Simulation summary

Within r2SCAN, hexagonal Sc2Mn12P7 (P-6) is found to have a Sc 3d partial density of states at the Fermi level per eV per Sc atom of 0.40, a Mn 3d partial density of states at the Fermi level per eV per Mn atom of 0.61 and a P 3p partial density of states at the Fermi level per eV per P atom of 0.12.
tetragonal Gd3Al2 (P4_2/mnm) was studied in r2SCAN, where its Gd 5d partial density of states at the Fermi level per eV per Gd atom equals 0.59, its Gd 4f partial density of states at the Fermi level per eV per Gd atom equals 0.019 and its Al 3p partial density of states at the Fermi level per eV per Al atom equals 0.29.